Simulation summary

At the HSE06 level, O6 Sr2 Ti1 Zr1 [Fm-3m] shows a calculated smallest direct gap of 3.962 eV.

At the revTPSS level, Cd1 Mg2 O4 Zn1 [P4/mmm] (remark: doubtful: the gap is so narrow that the bands may be crossed or inverted) shows a calculated smallest direct gap of 2.028 eV.

According to HSE06@PBE, Ge1 Li4 O6 Si1 [Cm] has a calculated smallest direct gap of 6.413 eV.

At the HSE06@PBE level, Ba1 O4 Se1 [F-43m] shows a calculated smallest direct gap of 5.272 eV.